When [Ce(C10H13N2O8)(H2O)2] in aqueous solution (distorted dodecahedral, doublet, ligand bound by 2 amine N and 4 carboxyl O, protonated at carboxyl O; ligand, in any protonation state: ethylenediaminetetraacetate) is calculated with ωB97M-V/SMD//B3LYP-D4 with no outer waters, the energy of the highest occupied molecular orbital is -8.473 eV, the LUMO energy level (E_LUMO, potentially a diffuse state) is 0.483 eV, the continuum-model energy of solvation is -333.6 kJ mol⁻¹ and the molecular electric dipole moment is 22.09 D.